[Tersoff (force field)] B3 ZnO, -3% uniaxial strain along [111]: frequency of the lowest Γ-point optical mode (negative values denote imaginary frequencies) = 659.2 cm⁻¹
[PBE] IrRuCo2 in P4/mmm: frequency of the lowest Γ-point optical mode (negative values denote imaginary frequencies) = 142.9 cm⁻¹